tetragonal BST50 in I4mm was studied in DFT (LDA) (remark: doubtful: it includes the strain energy of another functional's geometry), where its energy of mixing from BaTiO3 and SrTiO3 in the P4mm structure equals 8.309 meV/atom.